Crystal; Functional; Interface energy [J/m²]
Y3Ge5/AlGaAs2(001); DFT-r2SCAN; -0.149